Computed values

DFT-HSE06 run on polar orthorhombic HfO2 (space group Pca2_1) with 6.25% of the cations replaced by Al and 3.12% by Mo, at zero stress, single quasirandom Hf29Al2MoO64 supercell without domain walls, tensor axes: 1 long axis, 3 along P (P = 0 in fluorite) (remark: not checked against measurements) finished: C44 = 86 GPa, C55 = 50 GPa, C66 = 103 GPa
DFT-PBEsol run on aluminum-doped Hf0.25Zr0.75O2 in the polar Pca2_1 phase, Al on 6.25% of cation sites with compensating V_O on 1.56% of O sites, at zero stress, single quasirandom Zr23Hf7Al2O63 supercell without domain walls, tensor axes: 1 long axis, 3 along P (P = 0 in fluorite) (remark: not checked against measurements) finished: C44 = 63 GPa, C55 = 47 GPa, C66 = 92 GPa
DFT-HSE06 run on polar orthorhombic (Pca21) ZrO2 with Mg on 6.25% of the cation sites and Nb on 12.5% of the cation sites, stress-free, one quasi-random Zr26Nb4Mg2O64 cell, single domain, axis 1 the long one and 3 along the polarization as counted from fluorite (remark: not checked against measurements) finished: C44 = 81 GPa, C55 = 66 GPa, C66 = 108 GPa
DFT-PBEsol run on polar orthorhombic (Pca21) ZrO2 with La on 6.25% of the cation sites and Cl on 3.12% of the anion sites, stress-free, one quasi-random Zr30La2O62Cl2 cell, single domain, axis 1 the long one and 3 along the polarization as counted from fluorite (remark: not checked against measurements) finished: C44 = 74 GPa, C55 = 77 GPa, C66 = 103 GPa
DFT-PBEsol run on calcium-doped Hf0.75Zr0.25O2 in the polar Pca2_1 phase, Ca on 6.25% of cation sites with compensating V_O on 3.12% of O sites, at zero stress, single quasirandom Hf23Zr7Ca2O62 supercell without domain walls, tensor axes: 1 long axis, 3 along P (P = 0 in fluorite) (remark: not checked against measurements) finished: C44 = 81 GPa, C55 = 75 GPa, C66 = 106 GPa
DFT (LDA) run on cation–anion codoped Pca2₁ Hf0.5Zr0.5O2 (Y on 3.12% of cation sites, F on 1.56% of anion sites), at zero stress, single quasirandom Zr16Hf15YO63F supercell without domain walls, tensor axes: 1 long axis, 3 along P (P = 0 in fluorite) (remark: not checked against measurements) finished: C44 = 90 GPa, C55 = 95 GPa, C66 = 133 GPa
DFT-r2SCAN run on anion-doped polar o-ZrO2 with 1.56% of the anion sites occupied by C and 1.56% of the O sites vacant as charge compensation, stress-free Zr32CO62 cell, monodomain, 1 = long axis, 3 = polarization direction with fluorite as the nonpolar reference (remark: not checked against measurements) finished: C44 = 78 GPa, C55 = 72 GPa, C66 = 103 GPa
r²SCAN+rVV10 run on polar orthorhombic (Pca21) Hf0.5Zr0.5O2 with Pr on 6.25% of the cation sites and compensating vacancies on 1.56% of the O sites, stress-free, one quasi-random Hf15Zr15Pr2O63 cell, single domain, axis 1 the long one and 3 along the polarization as counted from fluorite (remark: not checked against measurements) finished: C44 = 87 GPa, C55 = 81 GPa, C66 = 115 GPa
DFT-HSE06 run on polar orthorhombic (Pca21) HfO2 with Sc on 3.12% of the cation sites and V on 3.12% of the cation sites, stress-free, one quasi-random Hf30ScVO64 cell, single domain, axis 1 the long one and 3 along the polarization as counted from fluorite (remark: not checked against measurements) finished: C44 = 90 GPa, C55 = 73 GPa, C66 = 118 GPa
DFT-PBEsol run on polar orthorhombic (Pca21) HfO2 with Y on 12.5% of the cation sites and compensating vacancies on 3.12% of the O sites, (001) film at +2% biaxial strain, one quasi-random Hf28Y4O62 cell, single domain, axis 1 the long one and 3 along the polarization as counted from fluorite (remark: not checked against measurements) finished: C44 = 72 GPa, C55 = 48 GPa, C66 = 87 GPa
DFT (LDA) run on polar orthorhombic Hf0.5Zr0.5O2 (space group Pca2_1) with 9.38% of the cations replaced by La and 9.38% by V, at zero stress, single quasirandom Hf13Zr13La3V3O64 supercell without domain walls, tensor axes: 1 long axis, 3 along P (P = 0 in fluorite) (remark: not checked against measurements) finished: C44 = 66 GPa, C55 = 47 GPa, C66 = 81 GPa
DFT (LDA) run on polar orthorhombic Hf0.5Zr0.5O2 (space group Pca2_1) with 3.12% of the cations replaced by Ca and 3.12% by W, at zero stress, single quasirandom Hf15Zr15CaWO64 supercell without domain walls, tensor axes: 1 long axis, 3 along P (P = 0 in fluorite) (remark: not checked against measurements) finished: C44 = 88 GPa, C55 = 93 GPa, C66 = 132 GPa
DFT (LDA) run on cation–anion codoped Pca2₁ ZrO2 (Sc on 3.12% of cation sites, H on 1.56% of anion sites), at zero stress, single quasirandom Zr31ScO63H supercell without domain walls, tensor axes: 1 long axis, 3 along P (P = 0 in fluorite) (remark: not checked against measurements) finished: C44 = 85 GPa, C55 = 92 GPa, C66 = 127 GPa
DFT-r2SCAN run on polar orthorhombic (Pca21) HfO2 with Se on 6.25% of the anion sites, stress-free, Hf32O60Se4 cell, single domain, axis 1 the long one and 3 along the polarization as counted from fluorite (remark: not checked against measurements) finished: C44 = 71 GPa, C55 = 83 GPa, C66 = 104 GPa
r²SCAN+rVV10 run on polar orthorhombic (Pca21) HfO2 with K on 6.25% of the cation sites and compensating vacancies on 4.69% of the O sites, stress-free, one quasi-random Hf30K2O61 cell, single domain, axis 1 the long one and 3 along the polarization as counted from fluorite (remark: not checked against measurements; the polar phase is strongly distorted) finished: C44 = 75 GPa, C55 = 78 GPa, C66 = 87 GPa